Computed values

- pair of neutral Hf and W atoms in vacuum, lowest-energy state found, classical scattering from the repulsive branch, Hf incident on W at rest, as a function of laboratory energy: scalar-relativistic r2SCAN (remark: not checked against measurements) cross-section for nuclear stopping at an energy of 197 eV 485 eV Å², cross-section for nuclear stopping at an energy of 591 eV 1000 eV Å², cross-section for nuclear stopping at an energy of 1971 eV 2050 eV Å², cross-section for nuclear stopping at an energy of 5913 eV 3680 eV Å²
- bare W(110) surface, reaction MoO2(acac)2 → MoO2(acac)* + acac* (MoO2(acac)2 = bis(acetylacetonato)dioxomolybdenum), 1.48 nm² periodic slab model: r2SCAN+rVV10 (remark: other bonds change too) q$_{B}$(reacting Mo, TS) from Bader charge analysis 1.32 e
- decomposition of CH$_{3}$CH$_{2}$CH$_{2}$CH$_{3}$* into CH$_{3}$CH$_{2}$CH$_{2}$CH$_{2}$* and H* over the Mo/Si-terminated (110) facet of MoSi$_{2}$ in its tetragonal phase: RPBE//rev-vdW-DF2 (remark: not checked against measurements) reaction energy for separately adsorbed reactants and products 0.43 eV
- bare Cu(111) surface, reaction SiH3(NiPr2) → SiH2(NiPr2)* + H* (SiH3(NiPr2) = (diisopropylamino)silane) at a full inhibitor layer of butanethiol (bound by BuSH → C4H9S* + ½ H2; 6.1 per nm²), less one molecule per cell,, 1.48 nm² periodic slab model: r2SCAN+rVV10 q$_{B}$(reacting Si, TS) from Bader charge analysis 2.10 e, q$_{B}$(reacting H, TS) from Bader charge analysis -0.33 e
- gas-phase reaction GeMe3(OiPr) → GeHMe3 + Me2CO: ωB97M(2)//PBE0-D3(BJ) (remark: not checked against measurements) reaction enthalpy change, ΔH$_{rxn}$ (298 K) 92.1 kJ/mol
- an isolated pair of neutral S and Lu atoms, lowest electronic state found, head-on collision, by centre-of-mass energy: scalar-relativistic r2SCAN (remark: not checked against measurements) distance of closest approach r$_{0}$ at E = 1000 eV 0.573 Å, distance of closest approach r$_{0}$ at E = 3000 eV 0.4047 Å
- CH$_{3}$CH$_{2}$CH$_{2}$(ads) → CH$_{3}$CH$_{2}$CH(ads) + H(ads) on the Ru(10-15) surface: RPBE//rev-vdW-DF2 E$_{TS}$ − E$_{IS}$, with the adsorbed reactant as initial state 0.47 eV
- layered hexagonal Al$_{0.67}$Sc$_{0.33}$N alloyed with B (8.33% of the cation sublattice), flat layers imposed, ε$_{xx}$ = ε$_{yy}$ = +2% referred to the wurtzite phase's (0001) plane, one SQS realization, Al$_{28}$Sc$_{16}$B$_{4}$N$_{48}$: r2SCAN+rVV10 Bader charge of Al (average) 2.51 e, Bader charge of Sc (average) 1.87 e, Bader charge of B (average) 2.24 e, Bader charge of N (average) -2.27 e
- amorphous SiO$_{2}$ with 4.1 OH/nm², reaction O-H* + HfI4 → O-HfI3* + HI at a full inhibitor layer of trimethoxy(propyl)silane (bound by Si(nPr)(OMe)3 + H* → SiC5H13O2* + CH4O; 2.8 per nm²), cell footprint 1.45 nm², gas pressure set to 10 Pa: transition-state theory on rev-vdW-DF2//r2SCAN+rVV10 (remark: not checked against measurements; one patch of a glass that a learned potential made; the slab has a lower form; with estimated vibrations) log10 of the net rate per site in s⁻¹ at 150 °C, for this reaction in the absence of competing ones -19.7, log10 of the net rate per site in s⁻¹ at 250 °C, for this reaction in the absence of competing ones -16.1, log10 of the net rate per site in s⁻¹ at 350 °C, for this reaction in the absence of competing ones -13.7
- reaction Al(C$_{2}$H$_{5}$)$_{3}$* + IrF$_{6}$* → Al(C$_{2}$H$_{5}$)$_{3}$F* + IrF$_{5}$* on the Al/Ir-terminated IrAl(110) surface: rev-vdW-DF2 (remark: this method puts whole depositions too far uphill; a bond is so stretched that an adsorbate may be little more than its pieces; the surface itself rearranges) reaction energy for separately adsorbed reactants and products -2.72 eV
- O on B's site beside Cl on N's site in free-standing monolayer h-BN: r2SCAN+rVV10 (remark: the same atoms are lower as another defect; depends on the cell's size; a lower bound, as the guest's own compounds aren't counted; not checked against measurements) charge-neutral formation energy, B-rich limit, with O$_{2}$ and Cl$_{2}$ molecules as the O and Cl references 4.40 eV, charge-neutral formation energy, N-rich limit, with O$_{2}$ and Cl$_{2}$ molecules as the O and Cl references 4.40 eV
- tetragonal (P42/nmc) ZrO2 with Mg on 3.12% of the cation sites and compensating vacancies on 1.56% of the O sites, clamped to the polar phase's (111) plane at 0% biaxial strain, in its own lowest orientation, one quasi-random Zr31MgO63 cell: DFT (r2SCAN) (remark: not checked against measurements) shortest pseudocubic lattice parameter 5.093 Å, intermediate axis length of the pseudocubic unit cell 5.095 Å, long-axis lattice parameter of the pseudocubic cell 5.215 Å
- free-standing (110) slab of monoclinic (P21/c) Hf$_{0.5}$Zr$_{0.5}$O$_{2}$ with 8 cation layers, Hf and Zr planes interleaved one by one, 2×1 periodic cell, both faces bare: r2SCAN+rVV10 (remark: not checked against measurements; the k-mesh can miss a band edge) surface ionization potential on the side where the vacuum level lies higher 5.97 eV, ionization potential (IP) at the face with the lower vacuum level 5.93 eV, EA (higher-vacuum-level surface) 1.84 eV, electron affinity (E$_{vac}$ − E$_{C}$), lower-E$_{vac}$ surface 1.80 eV, theoretical electronic band gap (counting any surface states) 4.13 eV
- gaseous Ir(allyl)(CO)2, name: (allyl)dicarbonyliridium: binary-encounter-Bethe (BEB) theory on Hartree-Fock orbitals with an ωB97M-V threshold (remark: not checked against measurements; Hartree-Fock's electronic state may differ from DFT's) peak total electron-impact ionisation cross-section 18.2 Å², electron energy E$_{max}$ at peak ionization cross section 81 eV
- pair of neutral Co and Zr atoms in vacuum, lowest state identified, atoms colliding head-on, vs. initial relative kinetic energy: scalar-relativistic CCSD(T) (remark: not checked against measurements) distance of closest approach r$_{0}$ at E = 1 eV 1.572 Å, distance of closest approach r$_{0}$ at E = 3 eV 1.508 Å, distance of closest approach r$_{0}$ at E = 10 eV 1.375 Å, distance of closest approach r$_{0}$ at E = 300 eV 0.795 Å, distance of closest approach r$_{0}$ at E = 1000 eV 0.595 Å, distance of closest approach r$_{0}$ at E = 3000 eV 0.4145 Å
- N$_{2}$O on unpassivated, bare Ir(111), coverage 0.98 per nm², reacted: split into N2 (on Ir) and O (on Ir), 1 N-O bond opened: rev-vdW-DF2 (remark: the same calculation in r2SCAN+rVV10 missed its lab check; other products may be lower) ΔE$_{ads}$, reactive, from the gas phase (exothermic < 0) -2.77 eV
- aqueous cleavage of the Si-O bond of Si(OH)2-O in the ring Si(OH)2O(Si(OH)2O) (a cluster model of strained SiO2) by acid hydrolysis with H3O⁺, 3 extra explicit H2O, [etchant] = 1 M, associative pathway: LC-ωPBE-D3(BJ)/SMD//B3LYP-D4 (remark: this method missed its lab check; probably too high, as the hydronium must stay beside the bond) Gibbs free energy of the reactant complex relative to the separated reactants at 25 °C 35.7 kJ/mol, Gibbs free energy of the first transition state (Si-O bond formation) relative to the separated reactants at 25 °C 42.5 kJ/mol, Gibbs energy of the addition intermediate at 25 °C measured from the isolated reactants 38.8 kJ/mol, relative free energy of the product complex (PC) at 25 °C, with the sum of the isolated reactants set to zero -50.7 kJ/mol
- SiO$_{2}$/Si(001) interface (model 2), Si dangling bond (backed by three Si, a model of the Pb1 centre) near the interface, 1.1 Å into the Si from interface 2, total charge 0, reaction: Si-H → H in one of that atom's back bonds: hybrid DFT (HSE06) (remark: one path at one site in one model; the bonds that change differ from those named; an end point may not be fully relaxed; more than one step, with one saddle converged; this method missed its lab check) forward barrier height 1.92 eV, reverse activation energy 0.46 eV
- indium gallium zinc oxide (ZnInGaO$_{4}$) (space group R3m, No. 160), Be$_{Zn}$ center, ordered structure, neutral defects, concentration 1 × 10²⁰ cm⁻³, directionally averaged: r2SCAN + T-matrix and Boltzmann transport (remark: this method missed its lab check; the real, disordered material conducts heat much less well) κ$_{lat}$ at 300 K with boundary scattering (L = 20 nm) 5.18 W/(m·K), κ$_{lat}$ at 300 K with boundary scattering (L = 100 nm) 9.09 W/(m·K), κ$_{lat}$ at 300 K with boundary scattering (L = 1000 nm) 15.6 W/(m·K)
- gaseous dicarbonyl(cyclopentadienyl)(ethyl)ruthenium (RuCpEt(CO)2), Ru atom (bonded to 8 C), molecule in isolation: HSE06 ΔSCF on r2SCAN+rVV10 geometries (remark: its lab check passed, but lacked some of these elements; its calibration, in a metal, may not carry over; less sure for a transition metal in a compound) vacuum-referenced Ru 3d5/2 core-level binding energy calibrated against one experimental peak 287.19 eV
- amorphous Ga2O3, O atom (bonded to 3 Ga; 3.35 Å from the defect) at an O vacancy (charge 0; the missing O was bonded to 3 Ga; nearest metals Ga at 1.7 Å, Ga at 1.9 Å, Ga at 3.1 Å, Ga at 3.2 Å and Ga at 3.7 Å): HSE06 on r2SCAN geometries (remark: such values missed their lab check; a learned potential made the glass; includes a lasting rearrangement of the glass) ¹⁷O C_Q 6.70 MHz
- CHC adlayer on the Si-terminated TaSi$_{2}$ (10-12) facet, periodic surface cell of 1.53 square nanometres: rev-vdW-DF2 (remark: the surface itself rearranges; lies above a mixture of thinner and denser layers in rev-vdW-DF2) work function at a coverage of 7.9 per nm² 3.77 eV, average net Bader charge on each adsorbate at 7.9 nm^-2 -1.90 e, work function at a coverage of 9.8 per nm² 3.76 eV, average net Bader charge on each adsorbate at 9.8 nm^-2 -1.76 e, work function at a coverage of 10.5 per nm² 3.61 eV, average net Bader charge on each adsorbate at 10.5 nm^-2 -1.70 e
- otherwise clean Ge$_{0.875}$Sn$_{0.125}$(001)-(2×1) coherently strained to Ge (−1.9% strain), reaction H* + H* → H2(g) (recombinative desorption) at the two atoms of one dimer (Ge-H and Ge-H), 2.56 nm² simulation cell: r2SCAN+rVV10 (remark: one random arrangement of the alloy; other bonds change too; the surface rearranged as it relaxed) zero-point correction to the activation barrier -0.11 eV, zero-point vibrational energy (ZPVE) correction to the reaction energy for forming the separated products -0.13 eV
- gas-phase reaction ZnMe(SMe) → ZnMe + SMe: a collision-limit estimate on ωB97M-V//PBE0-D3(BJ) (remark: not checked against measurements) log₁₀ of the upper-bound high-pressure-limit rate coefficient in s⁻¹ at 200 °C -18.8, log₁₀ of the upper-bound high-pressure-limit rate coefficient in s⁻¹ at 300 °C -12.5, log₁₀ of the upper-bound high-pressure-limit rate coefficient in s⁻¹ at 400 °C -8.0
- pristine Mo(110), surface Mo atom (bonded to 10 Mo, and to C and Al of the adsorbate; 0.2 Å above the adsorbate-free surface's top heavy atom) beside the adsorbed product of the step AlMe3 → AlMe2* + Me*, surface coverage 0.89 nm⁻²: PBEsol ΔSCF on r2SCAN+rVV10 geometries (remark: its lab check passed, but had no case like this; the product may have lower forms) Mo 3d5/2 core-level binding energy (CLBE, Fermi-level reference, aligned to one measured peak) 227.91 eV, Mo 3d5/2 binding energy shift relative to the substrate peak 0.01 eV
- the reaction CH3CCH* → CH3CC* + H* on Ru/Si-terminated CsCl-type RuSi(110): harmonic transition-state theory on rev-vdW-DF2 (remark: this method missed its lab check on barriers) log10 k$_{fwd}$ (s⁻¹) at 200 °C 5.4, log10 k$_{fwd}$ (s⁻¹) at 300 °C 6.9, log10 k$_{fwd}$ (s⁻¹) at 400 °C 8.0, log10(k$_{rev}$/s⁻¹) at 300 °C, per site at unit coverages 7.3, log10 of the reaction probability per incident gas molecule at 300 °C 0.0
- Σ21 (4-21)[11-2] symmetric tilt grain boundary in rock-salt TaC: DFT-PBEsol (remark: not checked against measurements) work of separation, W$_{sep}$ 3.73 J/m^2
- 1L-SnSe in the SnS-type phase, +2% uniaxial zigzag strain, no in-plane Poisson relaxation, optimization started from the polar phase: r2SCAN+rVV10 (remark: not checked against measurements) shortest Sn–Se interatomic distance for Sn with 5 neighbours 2.69 Å, longest Sn–Se bond length (5-fold coordinated Sn) 3.38 Å
- β-phase Si$_{3}$N$_{4}$(0001) with mixed surface termination, 6.0 NH$_{2}$ plus 6.0 NH per nm², etch step (*N)2(*NH)SiF + HCOOH(g) → (*N)2SiF(OCHO)···*NH2 (HCOOH adding across the Si-N back bond (to *NH)), in-plane supercell area: 1.50 nm2: ωB97M-V//r2SCAN+rVV10 with a CCSD(T) cluster correction (remark: r2SCAN+rVV10 missed its lab check on barriers; a lower path may exist) activation energy from the adsorbed state 1.16 eV, apparent activation barrier relative to the separated reactants 0.55 eV, reverse barrier from an intermediate 0.11 eV
- amorphous In-Ga-Zn oxide (In:Ga:Zn = 1:3:6), O atom (neighbours Ga at 1.82 Å (which has 4 O), Zn at 1.97 Å (5 O), In at 2.03 Å (6 O)), defect-free, quenched sample 4: DFT (r2SCAN) (remark: not checked against measurements; a learned potential made the glass) O 1s binding energy shift in the initial-state approximation, relative to the O mean in the pristine film -0.30 eV
- missing O atom with N added, near the boundary of amorphous HfO$_{2}$ on amorphous InGaZn$_{4}$O$_{7}$, 1.0 angstroms inside the HfO$_{2}$ (amorphous) from interface 1: hybrid DFT (HSE06) (remark: one site in one model; a nearby site is lower; a lower state of another sort isn't counted; includes a wider rearrangement of the stack; this method missed its lab check) (+3/+2) charge transition level above the VBM of amorphous InGaZn$_{4}$O$_{7}$ 1.33 eV
- amorphous In-Ga-Zn oxide (In:Ga:Zn = 1:1:4), O atom (bonded to 1 In and 3 Zn; 2.99 Å from the defect) at interstitial H (charge +1; as a hydroxyl; nearest metals In at 2.5 Å, Zn at 2.5 Å, Zn at 2.5 Å, Zn at 2.7 Å and In at 2.8 Å): HSE06 on r2SCAN geometries (remark: such values missed their lab check; a learned potential made the glass; includes a lasting rearrangement of the glass) ¹⁷O C_Q -1.74 MHz